Simulation summary

Q: What does ωB97M-V//r²SCAN+rVV10 give for CH4 adsorbed on diamond(111), with one H on each top C atom (coverage 1.14 per nm², intact) (remark: not checked against measurements)?
A: The E_ads (negative for stable adsorption) is -0.14 eV.

Q: What does r²SCAN+rVV10 on rescaled r²SCAN geometries give for the bound C–vacancy pair, with the vacancy on the O site, in IrO2 (P42/mnm) (remark: not checked against measurements)?
A: The log₁₀ cv for 50% C trapping at 100 °C (cv in vacancies per host atom) is -61.6, the log₁₀ cv for 50% C trapping at 400 °C (cv in vacancies per host atom) is -34.0 and the log₁₀ cv for 50% C trapping at 800 °C (cv in vacancies per host atom) is -21.2.